DFT results

ordered InAs₀.₅Sb₀.₅ [P3m1] was studied in PBE+D3 (remark: without LO-TO splitting), where its highest Γ-point phonon frequency equals 201 cm⁻¹.
Within vdW-DF, CoNiIn [P3m1] (on the lattice of CoNiGe) is found to have a near-Fermi-level density of states (DOS, window half-width ≈ 0.2 eV) of 0.911 states/eV per atom.
A 2D form of PbSO₄ (lead sulfate) (constrained to the SnSO₄ lattice) was studied in revPBE, where its CBM depth below vacuum equals 3.43 eV.
Within PET-OMat-S (machine-learned potential), IrCo₂ [I4/mcm] is found to have a volume of 13.6 Å³/atom.
Zr₃CN [R3c] (ε_biax = +1% in the (101̄0) plane) was studied in GGA-PBE, where its c equals 16.11 Å, its theoretical density equals 6.561 g/cm3, its avg. NN distance r_NN equals 2.291 Å, its shortest center-to-vertex distance in the C coordination polyhedron equals 2.307 Å, its distance from carbon to the furthest atom in its first coordination sphere equals 2.357 Å and its strain perpendicular to the (101̄0) plane equals -0.837 %.
Within LDA, Hf₃Zr₃AlPb [R3̄] (remark: doubtful: it includes the strain energy of another functional's geometry) is found to have a formation energy of -0.18 eV/atom.
W₂MoO₉ [Cmmm] (ε_biax = +1% in the (010) plane) was studied in GGA-PBEsol, where its distance from tungsten to the furthest atom in its first coordination sphere equals 1.918 Å and its strain perpendicular to the (010) plane equals -0.316 %.
Within PET-OMat-S (machine-learned potential), PdCo₃ [P6̄m2] is found to have a volume of 12.1 Å³/atom.
Within rev-vdW-DF2, Sc₂GeSb₂Te₇ [P3̄m1] is found to have a formation energy of -0.55 eV/atom.
Within GGA-PBE, MgS₂ [P6₃/mmc] (remark: doubtful) is found to have a direction-averaged optical dielectric constant of 6.079 and a long-wavelength refractive index n_∞ averaged over polarisation directions of 2.466.
Within r²SCAN, NiAs-type SnCu is found to have a near-Fermi-level density of states (DOS, window half-width ≈ 0.2 eV) of 0.298 states/eV per atom and a Fermi velocity averaged over the Fermi surface of 11.73 10⁵ m/s.
Ge₂HfTiO₆ [I4mm] was studied in GGA-PBEsol, where its computed direct band gap equals 2.646 eV.